{"formula": "reaction Ni(EtCp)* + O* → Ni(cyclo[C(CHCH3)CHCHCHCH])* + OH* on Ni(111)", "xc": "optB88-vdW//rev-vdW-DF2", "remark": "this method puts whole depositions too far uphill", "reaction energy (each species adsorbed separately) [eV]": 0.30}
{"formula": "loss of one Cl atom from adsorbed AlCl3F to the surface, forming AlCl2F* and Cl*, on Al-terminated Al3Ta(110)", "xc": "optB88-vdW//rev-vdW-DF2", "remark": "this method puts whole depositions too far uphill", "reaction energy (each species adsorbed separately) [eV]": -0.12}
{"formula": "mixed OH- and H-terminated Si(100)-(2×1), one of each on every dimer, OH all on one side of the dimer row", "case": "reaction O-H* + O-AlCl2* → (O)2AlCl* + HCl (later ligand exchange; following O-H* + AlCl3 → O-AlCl2* + HCl; the grafted Al is bonded to one O and one OH of the surface), 1.18 nm² simulation cell", "xc": "rev-vdW-DF2//r2SCAN+rVV10", "remark": "not checked against measurements", "reaction energy (to the separated products) [eV]": 1.41, "reaction energy (to the adsorbed products, before desorption) [eV]": 0.87, "desorption energy of the gaseous product [eV]": 0.54}
{"formula": "bare Cu(111) surface", "case": "reaction Hf(NO3)4 → HfN4O12* (with its ring open) at a full inhibitor layer of acetic acid (bound by AcOH → C2H3O2* + ½ H2; 6.7 per nm²), less one molecule per cell,, 1.48 nm² periodic slab model", "xc": "optB88-vdW//r2SCAN+rVV10", "remark": "not checked against measurements; the inhibitors move aside, over an unknown barrier", "reaction energy (from the separated reactants to the adsorbed products) [eV]": -1.72}
{"formula": "amorphous SiN:H network in which H makes up 20% of the atoms (Si44N62H26 cell)", "case": "reaction Si-H + H2O → Si-OH + H2 of one molecule with one Si-H bond, one 1.48 Å bond taken as typical, bond lengths at the attacked Si: 1.48 Å to H and 1.73, 1.74, 1.81 Å to N, outgoing H attached to 1 Si", "xc": "rev-vdW-DF2 on r2SCAN+rVV10 geometries", "remark": "the same calculation in r2SCAN+rVV10 missed its lab check on reaction energies; the glass is a bond-switching model", "reaction energy (from the free gas and the empty glass, with the by-product removed to the gas, negative if favourable) [eV]": -0.94}
{"formula": "SiO* dissociation to O* and Si* on the Al/Sc-terminated Al3Sc(111) surface", "xc": "rev-vdW-DF2", "remark": "not checked against measurements", "reaction energy (each species adsorbed separately) [eV]": -1.28}
{"formula": "reaction Co(CH3C(O)CHC(CH2)O)(acac)* → Co(acac)* + CH3C(O)CHC(CH2)O* on Al/Co-terminated CoAl(110)", "case": "acac: acetylacetonate", "xc": "rev-vdW-DF2", "remark": "this method puts whole depositions too far uphill; the program warned about an electronic state", "reaction energy (each species adsorbed separately) [eV]": -0.45}
{"formula": "the reaction RuH* + H* → Ru* + H2* on Ru/Si-terminated CsCl-type RuSi(110)", "xc": "r2SCAN+rVV10//rev-vdW-DF2", "remark": "this method puts whole depositions too far uphill", "reaction energy (each species adsorbed separately) [eV]": 0.15}